First-principles data

zinc-blende GaAs (F-43m), interstitial W, charge +2, spin 1, about C3v symmetry, nucleus: As with 4 Ga at 2.50 to 2.53 Å and 1 W at 2.78 Å, 2.78 Å from the atom with the most spin, mean of 3 alike
functional: HSE06 hybrid DFT
remark: the isotropic part lacks core polarization; in a test radical the isotropic part was over 25% off the all-electron value
⁷⁵As isotropic hyperfine coupling constant a_iso: 2.54 MHz
⁷⁵As anisotropic hyperfine constant b (A∥ = a + 2b): 17.2 MHz

c-In2O3, As substitutional on O, charge +2, spin 1/2, about C1 symmetry, nucleus: As with 1 O at 1.79 Å and 3 In at 2.43 to 2.76 Å, part of the defect and with the most spin
functional: r2SCAN on HSE06 geometries
remark: this charge is never the stable one; the isotropic part lacks core polarization; in a test radical the isotropic part was over 25% off the all-electron value
⁷⁵As isotropic hyperfine coupling constant a_iso: 3.04 MHz
⁷⁵As anisotropic hyperfine constant b (A∥ = a + 2b): 218 MHz

wurtzite GaN (P63mc), As–Ca defect pair (As_N–Ca_Ga), charge 0, spin 1/2, about C3v symmetry, nucleus: As with 3 Ga at 2.28 Å and 1 Ca at 2.63 Å, part of the defect and with the most spin
functional: HSE06 hybrid DFT
remark: the isotropic part lacks core polarization; in a test radical the isotropic part was over 25% off the all-electron value
⁷⁵As isotropic hyperfine coupling constant a_iso: -0.48 MHz
⁷⁵As anisotropic hyperfine constant b (A∥ = a + 2b): 235 MHz

diamond cubic Si (Fd-3m), As on Si's site next to Se on Si's site, charge 0, spin 1/2, about C3v symmetry, nucleus: As with 3 Si at 2.38 Å, part of the defect, 4.05 Å from the atom with the most spin
functional: DD-PBE0 on HSE06 geometries
remark: probably depends on the cell's size; rough, as it's sensitive to the k-mesh; the isotropic part lacks core polarization
⁷⁵As isotropic hyperfine coupling constant a_iso: 71.2 MHz
⁷⁵As anisotropic hyperfine constant b (A∥ = a + 2b): 0.45 MHz